First-principles data

1. Cd2GeO4 (cadmium orthogermanate) [I-42d, #122]: DFT (PBEsol) bulk modulus 78 GPa
2. Fe5Pt3 [I4/mmm]: r2SCAN meta-GGA bulk modulus 202 GPa